DFT results

[DFT (r2SCAN)] rhombohedral F8 K3 Na3 Zn1 [R-3m]: conduction-band effective mass parallel to the ab plane = 0.58 m_e, m_e* along c = 0.62 m_e
[DFT (r2SCAN)] orthorhombic B1 Cs2 H1 O3 [Pnma]: m_e*[100] = 0.44 m_e, electron effective mass m_e* along the b direction = 0.49 m_e, m_e* along c = 0.65 m_e
[r²SCAN+U] Na3Cr(CO3)(PO4) [P21/m]: electron effective mass m_e* along the b direction = 6.6 m_e, m_e* along c = 11 m_e
[DFT (r2SCAN)] triclinic Ba1 F12 Ta2 [P1]: effective electron mass at 9° to the b* axis = 39 m_e